Computed values

Task: estimate the HSE result for monoclinic Na2TiO3 (C2/m).
Answer: V/N 11.1 A^3/atom